First-principles data

Within HSE06 hybrid DFT, Sr3Ir2O7 [P2/c, monoclinic] is found to have a calculated band gap of 1.34 eV. Measurements on Sr3Ir2O7 (phase not stated) find a band gap of 0.18 eV (charge gap, approximate).
The (01-12) surface of TiV4MoO9 [P321] was studied in r2SCAN meta-GGA (remark: on the second side of (01−12), next to Mo and O), where its energy of dissociatively adsorbed H2 with adjacent fragments, using the r²SCAN functional equals -0.55 eV.
Within r2SCAN meta-GGA, Ta3Co2Au3 [P2/m, monoclinic] is found to have an atomic volume of 16.1 Å³ per atom.
Within r2SCAN meta-GGA, Co2FeTl [Cmcm, orthorhombic] is found to have a calculated density of 10.92 g cm⁻³, a formation energy ΔE_cp relative to the most competing phases of 418 meV per atom, a cohesion energy of 3.74 eV per atom and a D(E_F) of 0.58 per eV per atom.
Cd2Al4S7 [Fmm2] was studied in r2SCAN+rVV10, where its B_0 equals 41 GPa.
Within r2SCAN meta-GGA, CaFe2As2 [I4/mmm, tetragonal] is found to have an atomic volume of 18.6 Å³ per atom.
Within HSE06 hybrid DFT, h-BN-type ZnO is found to have a calculated band gap of 2.70 eV. In experiments on ZnO (wurtzite, P63mc), the band gap is 3.4 eV (300 K).
the LaSc2S4(130) surface [Cmcm, orthorhombic] was studied in r2SCAN meta-GGA, where its WF equals 2.86 eV.